DFT results

Bi₂ZnZrO₆ [P2₁, No. 4] was studied in r2SCAN+rVV10, where its cell volume per atom equals 13.9 A^3/atom.
Sr₂MoO₅ [Pna2₁, No. 33] was studied in DFT (r2SCAN), where its cell volume per atom equals 13.8 A^3/atom.
Within DFT (r2SCAN), Li₂TaO₃ [P1̄, No. 2] is found to have a cell volume per atom of 9.4 A^3/atom.
Within DFT (r2SCAN), Mo2PdCu [P21] is found to have a cell volume per atom of 14.5 A^3/atom.